Calculated properties

formula; symmetry; case; theory; result
rhombohedral indium gallium zinc oxide; R3m, no. 160; Sb substituting for Zn, ordered model, charge +1; DFT-r2SCAN; "separation between antimony and its 5th closest neighboring oxygen atom 2.38 Å; bond-stretching force constant k between Sb and its 5th closest O atom -0.8 eV/Å²"
monoclinic zirconia; -; Sb substituting for Zr, charge +1; DFT-HSE06; "nearest-neighbor Sb–O distance 1.95 Å; k_stretch(Sb–O) for the nearest O 12.8 eV/Å²; 2nd shortest Sb-O interatomic distance around Sb 1.98 Å; Sb–O stretching force constant for the 2nd nearest O atom 10.8 eV/Å²; distance from Sb to each of its 3rd to 4th closest O neighbors 2.01 Å; Sb–O bond-stretching force constant k (3rd–4th closest O atoms) 8.7 eV/Å²"
β-gallium oxide; -; Sb substituting for Ga, octahedral Ga site, neutral; DFT-HSE06; "interatomic separation r(Sb-O) for the 2 O atoms closest to Sb 2.11 Å; spring constant along the Sb–O axis for each of the 2 nearest O atoms 6.0 eV/Å²; d(Sb–O) for the 3rd nearest O atom 2.16 Å; Sb–O bond-stretching force constant k (3rd closest O atom) 3.4 eV/Å²; separation between antimony and its 4th closest neighboring oxygen atom 2.23 Å; bond-stretching force constant k between Sb and its 4th closest O atom 1.8 eV/Å²"
α-beryllium oxide; -; Sb substituting for Be, charge +1; DFT-PBEsol; "interatomic separation r(Sb-O) for the 3 O atoms closest to Sb 2.02 Å; spring constant along the Sb–O axis for each of the 3 nearest O atoms 15.2 eV/Å²; separation between antimony and its 4th closest neighboring oxygen atom 2.13 Å; bond-stretching force constant k between Sb and its 4th closest O atom 7.5 eV/Å²"